DFT results

At the TASK on r2SCAN+rVV10 geometries level, 2H-MoS₂:As (P63/mmc, [As] = 3.7×10²⁰ cm⁻³, 1% of S sites) (layered bulk crystal, periodic neutral dopants, pristine r2SCAN+rVV10 cell, no SOC) (remark: the same calculation in HSE06 missed its lab check) shows a Drude effective mass of the pure host with as many valence-band holes on a homogeneous negative background of 0.753 m0 and an unscreened plasma energy of the pristine host with as many holes and a uniform compensating background charge of 0.822 eV.